When the (465) face of iridium (Fm-3m, cubic) (off-cut from (111), not reconstructed) is calculated with r2SCAN+rVV10 on rescaled PBEsol geometries (remark: not checked against measurements), the surface energy is 3.19 J/m2.
We ran harmonic transition-state theory on r2SCAN+rVV10//rev-vdW-DF2 on the reaction Ti(CH2)Cl3* → TiCl3* + CH2* on Al-terminated γ-TiAl(110) (remark: the same calculation in rev-vdW-DF2 missed its lab check on barriers; the saddle has no imaginary mode on a rigid slab; the slab's lower magnetic state isn't used) and found that its log10 of the forward rate constant in s⁻¹ at 200 °C is 9.6, its log10 of the forward rate constant in s⁻¹ at 300 °C is 10.2 and its log10 of the forward rate constant in s⁻¹ at 400 °C is 10.6.
We ran PBEsol ΔSCF on r2SCAN+rVV10 geometries on an O atom (in C3H11HfO6Ti; bonded to Ti and Hf; accepting an H bond from O) of the adsorbed product of the step Hf-O-H* + Ti(OMe)4 → Hf-O-Ti(OMe)3* + MeOH (earlier: HfCl4 binds at O-H and loses Cl as HCl, then H2O replaces the grafted group's Cl with OH, releasing HCl (three times)) on α-cristobalite SiO2(101) with 4.9 single silanols per nm² (coverage 0.61 per nm²) (remark: not checked against measurements; the product may have lower forms) and found that its core-level O 1s binding-energy shift (relative to O bonded to C and Ti in gaseous Ti(OMe)4) is -0.77 eV.
When zinc substituting for indium next to a hydrogen interstitial defect (Zn_{In}–H_{i}) in bixbyite indium sesquioxide (Ia-3, cubic) (charge state 0, at the In site coordinated by 6 O at 2.13–2.23 Å) is calculated with r²SCAN, the average net Bader charge of 2 oxygen atoms at a distance of 3.6 Å from the defect centre is -1.29 e, the QTAIM charge of a single In atom 4.0 Å away from the defect centre is 1.94 e, the QTAIM charge of a single O atom 4.0 Å away from the defect centre is -1.29 e and the average net Bader charge of 2 oxygen atoms at a distance of 4.1 Å from the defect centre is -1.29 e.
When an O atom (bonded to 2 In and 1 Zn; 2.89 Å from the defect) at an O vacancy holding one H (charge -1; as H on metal; the missing O was bonded to 2 In and 1 Ga; nearest metals Ga at 1.6 Å, In at 2.3 Å, Ga at 3.3 Å, In at 3.6 Å and In at 3.7 Å) in low-density non-crystalline InGaZnO4 (mass density 4.75 g/cm³) is calculated with r²SCAN (remark: such values missed their lab check; a learned potential made the glass; metals trap two of the electrons, and in HSE06 such forms are almost never as stable as charge +1), the NQCC C_Q for ¹⁷O is 4.98 MHz and the EFG asymmetry parameter η is 0.40.
When an O atom (bonded to 2 Si at 1.62 to 1.63 Å with an angle of 133°; 1.6 Å into the amorphous SiO2 from the SiO2/HfO2 interface nearest the channel's upper face) in a stack of HfO2/nitrided SiO2 bilayer on a (001)-oriented silicon substrate is calculated with r2SCAN ΔSCF on HSE06 geometries (remark: atoms' shifts narrowly missed their lab check; one small model of the interface), the O 1s core-level shift relative to the mean binding energy inside the amorphous SiO2 on the channel's top face is 0.04 eV.
We ran HSE06 on arsenic substituting for zirconium (As_{Zr}) in m-zirconium oxide (charge 0, spin 1/2, about C1 symmetry, nucleus: O with 3 Zr at 2.09 to 2.21 Å, 2.51 Å from the atom with the most spin) (remark: this charge is never the stable one) and found that its PAW-sphere p spin population of the atom is 0.032 electrons.
When the Σ57 (227)[1-10] symmetric tilt grain boundary in fcc Cu is calculated with r²SCAN (remark: not checked against measurements; a lower structure may exist), the work of separation into two free surfaces is 3.12 J/m2.
We ran ωB97M-V//r2SCAN+rVV10 on the reaction Mg* + F* + Hacac(g) → Mg(acac)* + HF(g) at a top Mg atom (originally bonded to 5 F) on MgF2 surface with (110) orientation (1.58 nm^2 surface supercell) (remark: not checked against measurements) and found that its reaction energy for uptake of the ligand is -0.45 eV.
We ran RPBE//r2SCAN+rVV10 on a neutral Sb atom on As's site in clean GaAs(001)-β2(2×4) (2.55 nm² cell) (remark: r2SCAN+rVV10 missed its lab check) and found that its segregation energy from the seventh atomic layer to the top atomic layer (negative if favourable) is -0.54 eV, its segregation energy from the seventh atomic layer to the third atomic layer (a fourfold site) (negative if favourable) is -0.29 eV, its segregation energy from the seventh atomic layer to the third atomic layer (a threefold site next to one anion) (negative if favourable) is -0.51 eV and its segregation energy from the seventh atomic layer to the fifth atomic layer (negative if favourable) is -0.12 eV.
We ran r2SCAN+rVV10//rev-vdW-DF2 on the reaction Al(N(CH3)2)(C2H5)* → Al(N(CH3)2)* + C2H5* on Al/Sc-terminated Al3Sc(111) (remark: this method puts whole depositions too far uphill) and found that its ΔrE for separately adsorbed species is 0.45 eV.
When Be on Si's site in zinc-blende GeSi (F-43m) (ordered model, charge -2, no free-carrier scattering, 1e20 defects/cm³) is calculated with r2SCAN + T-matrix and Boltzmann transport (remark: this method missed its lab check on dopants that give free carriers; the change in the bonds probably reaches beyond the atoms calculated; the real, disordered material conducts heat much less well), the lattice thermal conductivity κL at 200 K is 139 W/(m·K), the lattice thermal conductivity κL at 400 K is 75.8 W/(m·K) and the lattice thermal conductivity κL at 600 K is 52.0 W/(m·K).
We ran r2SCAN+rVV10 on SiH4 on NH2/H-terminated Si(100)-(2×1), one of each per dimer, with the NH2 groups all on one side of the dimer row (0.85 intact molecules per nm²) (remark: not checked against measurements) and found that its adsorbate binding energy Eb (more negative = stronger binding) is -0.20 eV.
When the gas-phase reaction [Cu(OtBu)]2 → 2 Cu(OtBu) is calculated with a collision-limit estimate on r2SCAN-D4//PBE0-D3(BJ) (remark: not checked against measurements), the upper bound on log10(k∞/s⁻¹) at 200 °C is -8.0, the upper bound on log10(k∞/s⁻¹) at 300 °C is -3.2 and the upper bound on log10(k∞/s⁻¹) at 400 °C is 0.1.
We ran ωB97M-V//PBE0-D3(BJ) on the gas-phase reaction PCl2(NiPr2) → PCl2 + NiPr2 (remark: not checked against measurements) and found that its bond dissociation enthalpy (BDE) at 298 K is 305.6 kJ mol⁻¹, its Gibbs free energy change of the reaction at 298 K and 1 bar is 245 kJ mol⁻¹, its Gibbs free energy change of the reaction at 500 K and 1 bar is 203 kJ mol⁻¹ and its Gibbs free energy change of the reaction at 700 K and 1 bar is 162 kJ mol⁻¹.
When a surface W atom (bonded to 10 W, and to Al of the adsorbate; level with the adsorbate-free surface's top heavy atom; W-W 2.64 to 3.30 Å, W-adsorbate Al 2.70 Å; one of 2 alike) beside the adsorbed product of the step AlMe3 → AlMe2* + Me* on clean (110) surface of tungsten (at a coverage of 0.88/nm²) is calculated with r2SCAN on r2SCAN+rVV10 geometries (remark: the product may have lower forms), the net Bader charge of the tungsten atom in the ground state is -0.40 e and the Bader charge of W with the core hole (hole charge included) is -1.01 e.
When SiClF2* → SiClF* + F* on the Si-terminated Mo3Si(110) surface is calculated with harmonic transition-state theory on r2SCAN+rVV10//rev-vdW-DF2 (remark: the same calculation in rev-vdW-DF2 missed its lab check on barriers), the log10 of the forward rate constant in s⁻¹ at 200 °C is 5.2, the log10 of the forward rate constant in s⁻¹ at 300 °C is 6.5, the log10 of the forward rate constant in s⁻¹ at 400 °C is 7.5 and the log10 of the site-normalized backward rate constant in s⁻¹ at unit coverages, 300 °C is 10.4.
When SiGe (space group F-43m) doped with Ga to 1.5×10²¹ cm⁻³ (6.25% substitution of Ge) (chemically ordered alloy, ordered neutral dopants, lattice constants fixed at pristine r2SCAN values, dopant site symmetry -43m) is calculated with r²SCAN (remark: not checked against measurements), the average bond length around Ga is 2.389 Å, the shift of Ga away from its nominal lattice site is 0.00 Å and the average first-shell distance around the replaced atom in the undoped lattice is 2.402 Å.
When a substitutional chlorine impurity (Cl_O) in an amorphous oxide of In and Zn in the atomic ratio 2:1 (n-type limit (EF at the CBM), ½Cl2 and ½O2 reservoirs, O site with pre-defect bonds to In of 2.10, 2.18, 2.26 and 2.26 Å) is calculated with HSE06 (relaxed in HSE06) (remark: a learned potential made the glass; not checked against measurements; one site in one model; the ion has left its site, so it's more like an interstitial near a neutral vacancy), the charged-state formation energy (q = -1) is 2.73 eV.
When a bilayer of WSSe (Se-W-S from the bottom) on MoSSe (S-Mo-Se from the bottom) in AbA BaB stacking (site letters run upward, cations lowercase and anions uppercase, layers constrained to equal in-plane lattice constants) is calculated with optB86b-vdW (remark: not checked against measurements), the Δφ (electrostatic potential in vacuum, above minus below) is 59.0 mV, the rigid-layer shear mode frequency is 18.7 cm⁻¹ and the rigid-layer breathing mode frequency is 30.6 cm⁻¹.
We ran TASK on r2SCAN+rVV10 geometries on 2H-MoS2 (P63/mmc) with V on 2% of the Mo sites (3.7×10²⁰ cm⁻³) (bulk layered crystal, periodic array of neutral dopants, at the undoped r2SCAN+rVV10 lattice, no spin-orbit coupling) (remark: not checked against measurements) and found that its EV − EF (undoped host with the same number of holes in jellium) is 0.252 eV.
We ran ωB97M-V//ωB97X-D3(BJ) on the gas-phase dissociative electron attachment e⁻ + Ta(OMe) → Ta⁻ + OCH3 (remark: not checked against measurements; an atom's spin-orbit lowering may be too small) and found that its thermodynamic threshold (T = 0 K) is 4.44 eV.
We ran CCSD(T)//ωB97X-D3(BJ) on the gas-phase dissociative electron attachment e⁻ + OsO3F → OsO2F + O⁻ (remark: not checked against measurements; some of this molecule's thresholds have a large triples correction) and found that its thermodynamic threshold (T = 0 K) is 2.38 eV.
When zinc substituting for tin (Zn_{Sn}) in cassiterite (stannic oxide) (charge -2, defect conc. 1E20 cm-3, w/o free-carrier scattering) is calculated with PBEsol (partly with r2SCAN force constants) + T-matrix and Boltzmann transport (remark: the same calculation in r2SCAN missed its lab check on dopants that give free carriers; the defect's scattering is probably a little low; the change in the bonds probably reaches beyond the atoms calculated), the 300 K lattice thermal conductivity k⊥c is 28.2 W/(m·K) and the lattice thermal conductivity along the c axis at room temperature is 40.4 W/(m·K).